DD-r²SCAN run on InGaZnO4 (space group P2/m), Si on Ga's site next to a vacancy of Zn, with its cations ordered, in its lowest form at each charge (remark: not checked against measurements) finished: relaxation volume (charge -1, Fermi level at the valence band top) = -3.7 Å³, relaxation volume (charge -1, Fermi level at the conduction band bottom) = -7.3 Å³, slope of the formation energy with tensile biaxial strain in the (001) plane (charge -1, Fermi level at the valence band top) = 22 meV/%, slope of the formation energy with tensile strain under uniaxial stress along [100] (charge -1, Fermi level at the valence band top) = -17 meV/%
r2SCAN run on HfO2 (space group Pca21), Al on Hf's site, in its lowest form at each charge (remark: not checked against measurements) finished: relaxation volume (charge -1, Fermi level at the valence band top) = -2.1 Å³, relaxation volume (charge -1, Fermi level at the conduction band bottom) = -3.9 Å³, slope of the formation energy with tensile biaxial strain in the (001) plane (charge -1, Fermi level at the valence band top) = 43 meV/%, slope of the formation energy with tensile strain under uniaxial stress along [100] (charge -1, Fermi level at the valence band top) = -2 meV/%
HSE06 run on 4H-carborundum (space group P6_3mc), P(C)–N(i) complex, lowest formation energy configuration for each q (remark: not checked against measurements) finished: relaxation volume (charge 0) = 21.3 Å³, slope of the formation energy with tensile biaxial strain in the (001) plane (charge 0) = -679 meV/%, slope of the formation energy with tensile strain under uniaxial stress along [100] (charge 0, minimum over orientations) = -348 meV/%, slope of the formation energy with tensile strain under uniaxial stress along [100] (charge 0, maximum over orientations) = -139 meV/%
r2SCAN run on diamond cubic elemental silicon, C(i)–N(i) complex, lowest formation energy configuration for each q finished: relaxation volume (charge 0) = 16.7 Å³, slope of the formation energy with tensile biaxial strain in the (001) plane (charge 0, minimum over orientations) = -220 meV/%, slope of the formation energy with tensile biaxial strain in the (001) plane (charge 0, maximum over orientations) = 56 meV/%, slope of the formation energy with tensile strain under uniaxial stress along [110] (charge 0, minimum over orientations) = -171 meV/%, slope of the formation energy with tensile strain under uniaxial stress along [110] (charge 0, maximum over orientations) = 40 meV/%
DD-r²SCAN run on alpha-gallium mononitride, P(N)–Vac(Ga) complex, lowest formation energy configuration for each q (remark: not checked against measurements) finished: relaxation volume (charge -3, Fermi level at the valence band top) = 12.4 Å³, relaxation volume (charge -3, Fermi level at the conduction band bottom) = -5.7 Å³, slope of the formation energy with tensile biaxial strain in the (001) plane (charge -3, Fermi level at the valence band top) = -148 meV/%, slope of the formation energy with tensile strain under uniaxial stress along [100] (charge -3, Fermi level at the valence band top, minimum over orientations) = -67 meV/%, slope of the formation energy with tensile strain under uniaxial stress along [100] (charge -3, Fermi level at the valence band top, maximum over orientations) = -41 meV/%
HSEsol run on α-aluminum(III) oxide, Vac(Al)–H(i) complex, lowest formation energy configuration for each q (remark: not checked against measurements) finished: relaxation volume (charge -2, Fermi level at the valence band top) = 3.8 Å³, relaxation volume (charge -2, Fermi level at the conduction band bottom) = -12.1 Å³, slope of the formation energy with tensile biaxial strain in the (001) plane (charge -2, Fermi level at the valence band top) = -228 meV/%, slope of the formation energy with tensile strain under uniaxial stress along [100] (charge -2, Fermi level at the valence band top, minimum over orientations) = -99 meV/%, slope of the formation energy with tensile strain under uniaxial stress along [100] (charge -2, Fermi level at the valence band top, maximum over orientations) = -53 meV/%
DD-r²SCAN run on 2H-aluminium nitride, Li(Al)–Ti(Al) complex, lowest formation energy configuration for each q (remark: not checked against measurements) finished: relaxation volume (charge -2, Fermi level at the valence band top) = 8.1 Å³, relaxation volume (charge -2, Fermi level at the conduction band bottom) = -5.9 Å³, slope of the formation energy with tensile biaxial strain in the (001) plane (charge -2, Fermi level at the valence band top) = -498 meV/%, slope of the formation energy with tensile strain under uniaxial stress along [100] (charge -2, Fermi level at the valence band top, minimum over orientations) = -178 meV/%, slope of the formation energy with tensile strain under uniaxial stress along [100] (charge -2, Fermi level at the valence band top, maximum over orientations) = -175 meV/%